Calculated properties

Formula	Space group	Functional	Calculated band gap [eV]
Sr3La2O6	I4/mmm	GGA-PBEsol	1.66